First-principles data

YAg<sub>2</sub>InO<sub>4</sub> (P-3m1)
functional: r2SCAN meta-GGA
mean atoms-in-molecules (AIM) charge on Ag: 0.50 e
mean atoms-in-molecules (AIM) charge on Y: 2.20 e
mean atoms-in-molecules (AIM) charge on In: 1.95 e
mean atoms-in-molecules (AIM) charge on O: -1.29 e

La<sub>3</sub>Sc<sub>2</sub>Zn<sub>3</sub> (Immm)
functional: r2SCAN meta-GGA
mean atoms-in-molecules (AIM) charge on La: 0.98 e
mean atoms-in-molecules (AIM) charge on Sc: 0.67 e
mean atoms-in-molecules (AIM) charge on Zn: -1.43 e

TaMn<sub>4</sub>Ir (F-43m)
functional: r2SCAN meta-GGA
mean atoms-in-molecules (AIM) charge on Ta: 1.13 e
mean atoms-in-molecules (AIM) charge on Mn: 0.08 e
mean atoms-in-molecules (AIM) charge on Ir: -1.43 e

K2SeI6 (I4/m)
functional: r2SCAN+rVV10
mean atoms-in-molecules (AIM) charge on K: 0.86 e
mean atoms-in-molecules (AIM) charge on Se: 0.36 e
mean atoms-in-molecules (AIM) charge on I: -0.35 e

EuGeSbO<sub>6</sub> (P312)
functional: r2SCAN meta-GGA
mean atoms-in-molecules (AIM) charge on Eu: 2.24 e
mean atoms-in-molecules (AIM) charge on Ge: 2.54 e
mean atoms-in-molecules (AIM) charge on Sb: 3.07 e
mean atoms-in-molecules (AIM) charge on O: -1.31 e

Ba<sub>3</sub>CaP<sub>2</sub>N<sub>6</sub> (P-3m1)
functional: r2SCAN meta-GGA
mean atoms-in-molecules (AIM) charge on Ba: 1.50 e
mean atoms-in-molecules (AIM) charge on Ca: 1.56 e
mean atoms-in-molecules (AIM) charge on P: 3.12 e
mean atoms-in-molecules (AIM) charge on N: -2.05 e

Ca<sub>3</sub>YCo<sub>8</sub>P<sub>8</sub> (P4/mmm)
functional: r2SCAN meta-GGA
mean atoms-in-molecules (AIM) charge on Ca: 1.37 e
mean atoms-in-molecules (AIM) charge on Y: 1.72 e
mean atoms-in-molecules (AIM) charge on Co: 0.04 e
mean atoms-in-molecules (AIM) charge on P: -0.77 e

La<sub>3</sub>N<sub>2</sub>Br (P6<sub>3</sub>/mmc)
functional: r2SCAN meta-GGA
mean atoms-in-molecules (AIM) charge on La: 1.50 e
mean atoms-in-molecules (AIM) charge on N: -1.84 e
mean atoms-in-molecules (AIM) charge on Br: -0.82 e

Rb<sub>3</sub>Mg<sub>2</sub>SnCl<sub>9</sub> (P-3m1)
functional: r2SCAN+rVV10
mean atoms-in-molecules (AIM) charge on Rb: 0.89 e
mean atoms-in-molecules (AIM) charge on Mg: 1.74 e
mean atoms-in-molecules (AIM) charge on Sn: 1.38 e
mean atoms-in-molecules (AIM) charge on Cl: -0.84 e

Sr<sub>2</sub>CoScAsO<sub>3</sub> (P4/nmm)
functional: r2SCAN meta-GGA
mean atoms-in-molecules (AIM) charge on Sr: 1.55 e
mean atoms-in-molecules (AIM) charge on Co: 0.08 e
mean atoms-in-molecules (AIM) charge on Sc: 1.99 e
mean atoms-in-molecules (AIM) charge on As: -0.80 e
mean atoms-in-molecules (AIM) charge on O: -1.46 e

Ba<sub>2</sub>Rh<sub>5</sub>B<sub>4</sub> (Fmmm)
functional: r2SCAN meta-GGA
mean atoms-in-molecules (AIM) charge on Ba: 1.24 e
mean atoms-in-molecules (AIM) charge on Rh: -0.38 e
mean atoms-in-molecules (AIM) charge on B: -0.15 e

CaAlSi2 (P-3m1)
functional: r2SCAN meta-GGA
mean atoms-in-molecules (AIM) charge on Ca: 1.38 e
mean atoms-in-molecules (AIM) charge on Al: 1.90 e
mean atoms-in-molecules (AIM) charge on Si: -1.64 e

La<sub>2</sub>Ir<sub>7</sub>Al<sub>12</sub> (P-6)
functional: r2SCAN meta-GGA
mean atoms-in-molecules (AIM) charge on La: 1.55 e
mean atoms-in-molecules (AIM) charge on Ir: -3.70 e
mean atoms-in-molecules (AIM) charge on Al: 1.90 e

HfPt<sub>2</sub>Au (P4/mmm)
functional: r2SCAN meta-GGA
mean atoms-in-molecules (AIM) charge on Hf: 1.99 e
mean atoms-in-molecules (AIM) charge on Pt: -0.85 e
mean atoms-in-molecules (AIM) charge on Au: -0.29 e

TlSrInTe<sub>3</sub> (Cmcm)
functional: r2SCAN+rVV10
mean atoms-in-molecules (AIM) charge on Tl: 0.52 e
mean atoms-in-molecules (AIM) charge on Sr: 1.47 e
mean atoms-in-molecules (AIM) charge on In: 0.70 e
mean atoms-in-molecules (AIM) charge on Te: -0.89 e

V6Rh5Pt (Immm)
functional: r2SCAN meta-GGA
mean atoms-in-molecules (AIM) charge on V: 1.07 e
mean atoms-in-molecules (AIM) charge on Rh: -1.01 e
mean atoms-in-molecules (AIM) charge on Pt: -1.38 e

Hf4MnRu5 (P4/mmm)
functional: r2SCAN meta-GGA
mean atoms-in-molecules (AIM) charge on Hf: 1.58 e
mean atoms-in-molecules (AIM) charge on Mn: 0.66 e
mean atoms-in-molecules (AIM) charge on Ru: -1.39 e

praseodymium cuprate (Pr<sub>2</sub>CuO<sub>4</sub>) (Cmce)
functional: r2SCAN+U
mean atoms-in-molecules (AIM) charge on Pr: 2.17 e
mean atoms-in-molecules (AIM) charge on Cu: 1.15 e
mean atoms-in-molecules (AIM) charge on O: -1.37 e

BaTe<sub>3</sub>S<sub>6</sub> (Cmc2<sub>1</sub>)
functional: r2SCAN+rVV10
mean atoms-in-molecules (AIM) charge on Ba: 1.53 e
mean atoms-in-molecules (AIM) charge on Te: 1.02 e
mean atoms-in-molecules (AIM) charge on S: -0.77 e

Rb<sub>2</sub>Y<sub>2</sub>Se<sub>3</sub>S (P3m1)
functional: r2SCAN+rVV10
mean atoms-in-molecules (AIM) charge on Rb: 0.79 e
mean atoms-in-molecules (AIM) charge on Y: 1.99 e
mean atoms-in-molecules (AIM) charge on Se: -1.38 e
mean atoms-in-molecules (AIM) charge on S: -1.43 e

Co<sub>2</sub>Ir (P6/mmm)
functional: r2SCAN meta-GGA
mean atoms-in-molecules (AIM) charge on Co: 0.34 e
mean atoms-in-molecules (AIM) charge on Ir: -0.68 e

fergusonite-type samarium tantalate
functional: r2SCAN meta-GGA
mean atoms-in-molecules (AIM) charge on Sm: 2.28 e
mean atoms-in-molecules (AIM) charge on Ta: 2.94 e
mean atoms-in-molecules (AIM) charge on O: -1.31 e

Mg<sub>2</sub>RhB<sub>6</sub> (Pbam)
functional: r2SCAN meta-GGA
mean atoms-in-molecules (AIM) charge on Mg: 1.71 e
mean atoms-in-molecules (AIM) charge on Rh: -0.20 e
mean atoms-in-molecules (AIM) charge on B: -0.54 e

LaNi2Ga2 (I4/mmm)
functional: r2SCAN meta-GGA
mean atoms-in-molecules (AIM) charge on La: 1.51 e
mean atoms-in-molecules (AIM) charge on Ni: -0.71 e
mean atoms-in-molecules (AIM) charge on Ga: -0.05 e